Computed values

HSE06 on r2SCAN geometries gives a Ga atom (bonded to 4 O; 3.12 Å from the defect) (the higher in coupling of 2 such) at an O vacancy holding one H (charge -1; as H on metal; the missing O was bonded to 2 Ga and 1 Zn; nearest metals Ga at 1.6 Å, Ga at 1.6 Å, Zn at 2.3 Å, Ga at 2.9 Å and Ga at 3.1 Å) in non-crystalline Ga-Zn oxide of metal composition Ga:Zn = 5:1 (remark: such values missed their lab check; a learned potential made the glass; metals trap two of the electrons) a ⁷¹Ga quadrupolar coupling constant C_Q of 15.2 MHz. HSE06 on r2SCAN geometries gives a Ga atom (neighbours O at 1.84, 1.85 and 1.99 Å; H at 1.56 Å; nearest metal Ga at 2.99 Å; 1.56 Å from the defect) at an O vacancy holding two H (charge 0; as two H on metals; the missing O was bonded to 2 Ga and 1 Zn; nearest metals Ga at 1.8 Å, Ga at 2.4 Å, Zn at 2.6 Å, Ga at 3.0 Å and Ga at 3.6 Å) in amorphous 1:4:1 indium-gallium-zinc oxide (remark: such values missed their lab check; a learned potential made the glass; includes a lasting rearrangement of the glass) a ⁷¹Ga quadrupolar coupling constant C_Q of 27.4 MHz and a quadrupolar asymmetry of 0.75. HSE06 on r2SCAN geometries predicts that a Ga atom (bonded to 5 O at 1.86 to 2.09 Å) in non-crystalline Ga-Zn oxide of metal composition Ga:Zn = 2:1 (quenched sample no. 6, free of defects) (remark: such values missed their lab check; a learned potential made the glass) has a ⁷¹Ga quadrupolar coupling constant C_Q of 22.3 MHz.